Simulation summary

rock-salt KBr (No. 225) was studied in PBE+D3(BJ), where its incompressibility equals 16 GPa. In experiments on KBr (Fm-3m), the bulk modulus is 14.8 GPa.
Within PBE, monoclinic ordered Si0.5Ge0.5 (No. 12) (remark: doubtful) is found to have a me* of 0.29 m0.